Compound, Space group, Case, Method, Remark, Energy barrier [eV]
Al3Ni, Pnma, "jump of one matrix nickel atom into an adjacent vacant nickel site, hop length 3.77 Å, hop vector (0.5, 0, -0.39) in units of the lattice vectors a, b, c", r²SCAN, not checked against measurements; the jump passes through an intermediate minimum, 3.05
NbSi2, P6222, "jump of one host Si atom into a neighboring Si vacancy, 2.84 Å jump with fractional vector 0.32, -0.37, 0", RPBE, not checked against measurements, 0.48